First-principles data

[r2SCAN] Cl in Au: SFE change per unit solute content = -3.389 mJ/m² per at.%, stacking fault energy (SFE) of the pure host = 32.428 mJ/m², solute misfit volume = 5.056 Å³
[r²SCAN+rVV10 with HSE06 band edges] SrCuAs (10-10) with a SrTiO3 (100) overlayer: barrier height for holes going from the film to the substrate = -3.40 eV, barrier height for electrons going from the substrate to the film = -0.59 eV
[r²SCAN+rVV10] Pd3B (001)/La2Hf2O7 (110) interface: minimum interfacial distance = 1.35 Å, interfacial dipole shift = 1.74 eV
[dielectric-dependent PBE0] a-Zr0.8Y0.2O1.9 on Si (remark: a learned potential made the glass; this method failed its lab check): calculated dielectric film band gap (Eg) = 5.593 eV
[r²SCAN+rVV10] Sr (10-10)/hexagonal GaN (10-10) interface (remark: this method failed a lab check: work of separation): work of separation W_sep = 1.83 J/m2
[HSE06] P-doped TiGe2(010)/Ge(001) interface (P on Ge site), at a coverage of 1.24 × 10¹⁴ atoms cm⁻² (remark: the contact is strongly strained; an idealized interface; the same calculation in r2SCAN failed its lab check): ΔE vs. main interface site (Ge site, Ge interior) = 1.51 eV, E(Ge site, 3rd atomic layer of Ge) − E(main interface site) = 0.61 eV, ΔE vs. main interface site (Ge site, TiGe2 atomic layer 1) = 0.00 eV, substitutional impurity energy on the germanium site in the second atomic plane of TiGe2, referenced to the principal interface site = 0.10 eV, energy for Ge-site substitution in the TiGe2 interior with respect to the main interfacial site = 0.45 eV
[r²SCAN+rVV10 with HSE06 band edges] Li3NbO4 (110) with a PbF2 (110) overlayer: barrier height for holes going from the film to the substrate = -0.38 eV
[r²SCAN+rVV10] I-42d AgAlSe2(110) on I-42d AgGaSe2(110), fit 2: ideal work of separation = 1.01 J/m2, minimum distance across the interface = 2.39 Å, potential step due to the interface dipole = 0.10 eV
[HSE06] AlInP2 (100) [zincblende (110)] with a CuInS2 (110) overlayer (remark: not checked against measurements): barrier height for holes going from the film to the substrate = -0.02 eV, barrier height for electrons going from the substrate to the film = -1.01 eV
[r²SCAN+rVV10] hexagonal NbN (10-10)/BaH2 (001) interface (remark: this method failed a lab check: work of separation): work of separation W_sep = 0.76 J/m2
[dielectric-dependent PBE0] a-Al0.6Hf0.4O1.03N0.44 on GaN (remark: a learned potential made the glass): calculated dielectric film band gap (Eg) = 5.024 eV
[r²SCAN+rVV10] SrRuO3 (100)/YCrO3 (001) interface (remark: this method failed a lab check: work of separation): work of separation W_sep = 3.69 J/m2
[r²SCAN+rVV10] SrBi2O4 (100)/TiO2 (110) [P4_2/mnm] interface: work of separation W_sep = 0.64 J/m2, minimum interfacial distance = 1.75 Å, interfacial dipole shift = -2.16 eV
[r²SCAN+rVV10] bcc W (111)/SnSb2Te4 (0001) interface (remark: this method failed a lab check: work of separation): work of separation W_sep = 1.82 J/m2
[r²SCAN+rVV10 with HSE06 band edges] CsF (100) with a tetragonal PbTiO3 (210) overlayer: barrier height for holes going from the film to the substrate = 2.19 eV, barrier height for electrons going from the substrate to the film = -2.30 eV
[dielectric-dependent PBE0] amorphous Be2Pr2O5 on GaN (remark: a learned potential made the glass; 4f levels left out): calculated dielectric film band gap (Eg) = 5.930 eV
[r²SCAN+rVV10] Ta-terminated Ta2B (001) with a Zr (0001) overlayer: work of separation W_sep = 4.07 J/m2, work of adhesion (limited to the metal's work of cohesion) = 3.90 J/m2, contact angle θ = 0 °, separation between the metal and substrate slabs = 2.53 Å
[r²SCAN+rVV10 with HSE06 band edges] Ti2GaN (0001) contact to Li2S (111) (remark: this method failed a lab check: a barrier's change between two metals on one substrate): electron injection barrier = 0.85 eV, hole injection barrier = 3.47 eV
[r²SCAN+rVV10 with HSE06 band edges] Ti-terminated CaTiO3 (010) with a Sn (100) overlayer: electron injection barrier = 0.35 eV
[r²SCAN with HSE06 band edges] RhPb/GaSb (110) contact (remark: this method failed its lab check): electron injection barrier = 0.43 eV, hole injection barrier = 0.11 eV
[r²SCAN with HSE06 band edges] largely disordered HfLu deposited on a-HfO2 (remark: a learned potential made the glass; doubtful): hole injection barrier = 4.56 eV
[r²SCAN+rVV10 with HSE06 band edges] Si-terminated La2SiO5 (010) with a Pd (001) overlayer: electron injection barrier = 2.92 eV
[HSE06 with spin–orbit coupling] junction between In0.25Ga0.75As0.1875P0.8125 and GaAs1−xPx (x = 0.25), coherently strained to (001)-oriented GaAs0.75P0.25: barrier height for electrons going from the first layer to the second layer = -0.063 eV, barrier height for holes going from the first layer to the second layer = -0.252 eV, calculated bandgap of the first layer = 1.952 eV, calculated bandgap of the second layer = 1.636 eV
[r²SCAN+rVV10] CaO2 (001)/ZnP2 (001) interface: work of separation W_sep = 1.29 J/m2, minimum interfacial distance = 1.54 Å, interfacial dipole shift = -0.70 eV
[r²SCAN+rVV10] Ibam SiSe2(100) on Cm AlGa3N4(010) [wurtzite (11-20)]: work of separation W_sep = 0.30 J/m2, minimum interfacial distance = 2.67 Å, interfacial dipole shift = -0.67 eV
[r²SCAN+rVV10 with HSE06 band edges] Y2C3 (110) contact to tetragonal PbTiO3 (100) (remark: this method failed a lab check: a barrier's change between two metals on one substrate): electron injection barrier = 0.20 eV, hole injection barrier = 2.65 eV
[r²SCAN+rVV10] Pt(001) on BAs(110) (zinc blende structure): separation between the metal and substrate slabs = 1.70 Å
[r²SCAN+rVV10 with HSE06 band edges] Ba2MgWO6 (100) with an YN (100) overlayer: barrier height for holes going from the film to the substrate = 1.46 eV, barrier height for electrons going from the substrate to the film = -1.76 eV
[r²SCAN+rVV10] NdTe (100)/K3OI (100) interface: minimum interfacial distance = 2.07 Å, interfacial dipole shift = 1.90 eV
[r²SCAN+rVV10 with HSE06 band edges] R-3 ScCl3(0001) on Fm-3m CaF2(111): barrier height for holes going from the film to the substrate = 0.55 eV, barrier height for electrons going from the substrate to the film = -3.79 eV
[r²SCAN with HSE06 band edges] Zn/InP (100) contact (remark: this method failed a lab check: a barrier's change between two contacts on one III–V crystal; this method failed a lab check: a barrier's change between two nitrides or other such compounds on Si or Ge): electron injection barrier = 0.30 eV, hole injection barrier = 1.04 eV
[a dielectric-dependent hybrid with spin–orbit coupling] junction between β-(AlxGa1−x)2O3 (x = 0.625) and β-Ga2O3, coherently strained to (−201)-oriented β-Al0.75Ga1.25O3: barrier height for electrons going from the first layer to the second layer = -1.081 eV, calculated bandgap of the first layer = 6.578 eV, calculated bandgap of the second layer = 5.210 eV